DFT results

- substitutional Si on the Rh site at the Σ3 (112)[1-10] symmetric tilt grain boundary of CsCl-type RhAl, 1 solute atom per 0.87 nm²: DFT (r2SCAN) (remark: not checked against measurements) E_seg at the most stable segregation site, relative to a substitutional site in bulk RhAl (negative if bound) -1.33 eV
- RhAl(110)/O-terminated α-quartz SiO₂(0001) coincidence interface with Cl substituted on Al sites, one impurity atom per 1.25 nm², near-coincidence match of 10:6 surface cells, in-plane rotation 0°, misfit accommodated by straining SiO₂ 0.9% and -1.1%: RPBE (remark: not checked against measurements; an idealized interface, with no sites tried inside the SiO2; the partner has distorted; a lower structure may exist; a lower, rearranged form isn't counted; the solute relaxes over 1 Å off that site) E_seg at the most stable segregation site, relative to a substitutional site in bulk RhAl (negative if bound) -2.21 eV